Simulation summary

LiSbF6 (Fm-3m) / GGA-PBEsol / εs: 5.5
Au₂AgTeSe₃Br (Cm) / HSE (remark: doubtful: it relaxed to a cell whose proportions differ from the given one's by over 8%) / calculated lowest direct bandgap: 1.762 eV
Zn₃Cd₂S₂Se₃ (Imm2) / HSE / calculated band-gap energy: 2.02 eV
MgTi2C (R-3m) / HSEsol / calculated band-gap energy: 0.00 eV
Ta₂BaS₆ (P3̄1m) / GGA-PBEsol / ΔEf: -1.20 eV per atom
epsilon-SnCu₃ (Pmmn), -3.6% biaxial strain in the (010) plane / HISS / D(E) averaged from about 0.2 eV below to about 0.2 eV above EF: 0.186 states/eV per atom / direction-averaged in-plane stress σip (positive for tension): -4.560 GPa
Al₅Ga₂Ag (Fmmm) / GGA-PBEsol / cell volume per atom: 16.5 Å³ per atom
Ga₂Li₂SeTe₃ (C2) / GGA-PBEsol / K0: 31 GPa